{"compound": "ZnHg2Cd2S5", "space_group": "Cm", "method": "DFT-HSE06", "calculated band-gap energy [eV]": 1.48}
{"compound": "(001) Al2GaPAs2 surface", "space_group": "Immm", "system": "22.7 Å film", "method": "DFT-HSE06", "calculated band-gap energy [eV]": 0.00}
{"compound": "Li3PSe4", "space_group": "Pmn21", "method": "BLYP", "calculated band-gap energy [eV]": 1.67}
{"compound": "Zr", "space_group": "Fm-3m", "method": "HISS", "calculated band-gap energy [eV]": 0.00, "expt.": "Zr (hexagonal, P63/mmc): band gap 0 eV (a metal, no gap)"}
{"compound": "RuNb2Te4", "system": "(110) film, about 11 Å thick (on the ordered crystal's own axes), with Se for the outermost Te", "method": "DFT-r2SCAN", "calculated band-gap energy [eV]": 0.00}
{"compound": "CuCaAs", "space_group": "I41md", "method": "DFT-r2SCAN", "calculated band-gap energy [eV]": 0.00}
{"compound": "(001) MnSi2 surface", "space_group": "I4/mmm", "system": "3.7 Å film", "method": "HISS", "calculated band-gap energy [eV]": 0.00}
{"compound": "In5Cl3I2", "space_group": "C2/m", "system": "(100) surface, 19.0 Å film", "method": "DFT-HSE06", "calculated band-gap energy [eV]": 2.28}